GGA-PBEsol gives SnPb2Li4GeS4Se4 (space group P2) a harmonic mean of the directional hole effective masses of 0.565 mₑ.
DFT-LDA predicts that GaAl2Li3O6 (space group Cm) (remark: doubtful) has a harmonic mean of the directional hole effective masses of 1.415 mₑ.
HSE gives LiNaS2 (space group I-4m2) (remark: doubtful) a harmonic mean of the directional hole effective masses of 0.916 mₑ.
HSE predicts that CoPS (space group Pca21) (remark: doubtful) has a harmonic mean of the directional hole effective masses of 0.371 mₑ.
GGA-PBEsol gives Hg2TeO4 (space group P2/c) (remark: doubtful) a harmonic mean of the directional hole effective masses of 0.688 mₑ.
WC predicts that RhAsP (space group P21/c) has a harmonic mean of the directional hole effective masses of 0.240 mₑ.
r²SCAN gives CoSb2O6 (space group P-31m) (remark: not the ground state; doubtful) a harmonic mean of the directional hole effective masses of 7.770 mₑ.
r²SCAN gives SnZr2Pb3O9 (space group Cm) (remark: doubtful) a harmonic mean of the directional hole effective masses of 0.987 mₑ.
r²SCAN predicts that Cd4SeSPo2 (space group I-4) has a harmonic mean of the directional hole effective masses of 0.105 mₑ, a VRH shear modulus G of 13.58 GPa, a Hill Young's modulus EH of 36.96 GPa, an E_mix (ref. Cd2SPo and Cd2SePo, both I-42d) of 0.591 meV/atom, a νH of 0.361 and a longitudinal sound velocity vl (polycrystalline) of 3.146 km s⁻¹.
r²SCAN gives GaScY2C2O2 (space group P2/m) a harmonic mean of the directional hole effective masses of 0.637 mₑ and an E_mix (ref. YScCO and YGaCO, both R-3m) of 38.18 meV/atom.
SCAN gives Ge2SbAsF10 (space group P1) a harmonic mean of the directional hole effective masses of 3.516 mₑ.
GGA-PBEsol predicts that HgCaBr2 (space group R-3m) has a harmonic mean of the directional hole effective masses of 1.355 mₑ, an elastic stiffness constant C11 of 19.82 GPa, an elastic stiffness constant C12 of 4.40 GPa, an elastic stiffness constant C13 of 0.89 GPa and an elastic stiffness constant C33 of 5.84 GPa.